DFT results

We ran harmonic transition-state theory on optB88-vdW//rev-vdW-DF2 on Si₂H₆* → SiH₃SiH₂* + H* on Mo(110) precovered with 4.5 N(CH₃)₂/nm² (slab cell with a surface area of 1.12 nm²) (remark: the same calculation in rev-vdW-DF2 missed its lab check on clean surfaces' barriers; it may split as it lands; the saddle is mainly another motion than the bond's breaking) and found that its log₁₀ of the forward rate constant k_f (s⁻¹) at 200 °C is 1.0, its log₁₀ of the forward rate constant k_f (s⁻¹) at 300 °C is 2.7 and its log₁₀ of the forward rate constant k_f (s⁻¹) at 400 °C is 3.9.
When cyclo[C(CH₂CH₃)(O)CHCHCHCHCH]* + O* → cyclo[C(CH₂CH₃)(O)CHCCHCHCH]* + OH* on Ru(0001) is calculated with harmonic transition-state theory on r²SCAN+rVV10//rev-vdW-DF2 (remark: the same calculation in rev-vdW-DF2 missed its lab check on barriers), the log10 of the forward rate constant in site⁻¹ s⁻¹ at 200 °C and unit coverages is -4.8, the log10 of the forward rate constant in site⁻¹ s⁻¹ at 300 °C and unit coverages is -1.6, the log10 of the forward rate constant in site⁻¹ s⁻¹ at 400 °C and unit coverages is 0.6 and the base-10 logarithm of the per-site reverse rate constant in s⁻¹ at 300 °C and unit coverages is 6.9.